Simulation summary

Compound & Space group & Case & Functional & Remark & Result \\
\hline
ScAg2Sn & P3m1 & - & PET-MAD, harmonic, on a structure that the potential relaxed and DFT didn't & - & lowest optical phonon at Γ (negative if imaginary) by a learned potential 9 cm⁻¹; highest phonon at Γ without the LO shift by a learned potential 218 cm⁻¹; lowest phonon among the waves that double the cell (negative if imaginary) by a learned potential -18 cm⁻¹; most imaginary phonon (negative, or 0 if there is none) by a learned potential -18 cm⁻¹; top of the phonon spectrum by a learned potential 218 cm⁻¹ \\
Mn$_4$Ca$_3$NaTe$_8$ & P$\bar{3}$m1 & - & r2SCAN & - & volume 28.2 Å³ per atom \\
Au$_2$CaBaAs$_2$ & Pnnm & (201) face & r²SCAN+rVV10 & - & surface energy 0.76 J/m² \\
Ti$_2$In$_3$N$_5$ & P1 & - & r2SCAN & - & density 6.07 g/cm³; energy above competing phases 66 meV/atom; cohesive energy 4.84 eV/atom; states at Fermi level 0.11 per eV per atom \\
MnFeF5 & P21/c & - & HSE06 & - & largest atomic moment 4.17 μB; magnetisation 0.00 T; lead of parallel spins over the best other order -74 meV per magnetic atom \\
CdZnS2 & Pna21 & - & HSE06 & - & calculated band gap 2.66 eV \\
RaTl$_2$GeTe$_4$ & P2$_1$/c & - & r2SCAN & - & bulk modulus 14 GPa \\
Mg$_2$Y$_2$O$_5$ & P$\bar{1}$ & - & r2SCAN & - & volume 12.5 Å³ per atom \\
TiTa2W2B4C3 & P-6m2 & - & PBEsol & - & bulk modulus 335 GPa \\
CoLa$_2$SrO$_6$ & P2$_1$/c & - & r²SCAN+U & the magnetic order is undecided & largest atomic moment 1.07 μB; magnetisation 0.08 T; lead of parallel spins over the best other order 0.0 meV per magnetic atom \\
HfCu$_4$O$_4$ & P4/mmm & - & r2SCAN & - & magnetic moment 0.00 μB per atom \\
GaLiO$_2$ & Pna2$_1$ & - & G₀W₀@r²SCAN (with r²SCAN's spin-orbit coupling added) & - & calculated least direct gap by G0W0 with spin-orbit coupling 6.19 eV; calculated excess of the least direct gap over the band gap by G0W0 with spin-orbit coupling 0.00 eV \\
NaAgFe2S4 & P21 & - & r2SCAN & - & density 3.32 g/cm³; cohesive energy 3.67 eV/atom \\
Bi6RhO12 & R-3 & - & r2SCAN & - & formation energy -1.13 eV per atom \\
CrAl$_2$Li$_2$O$_5$ & C2/m & - & r²SCAN+U & - & shear modulus 97 GPa; Young's modulus 236 GPa \\
ZnMn$_2$(PO$_4$)$_2$·H$_2$O & P2$_1$/c & (110) face & r²SCAN+U & - & surface energy 0.55 J/m² \\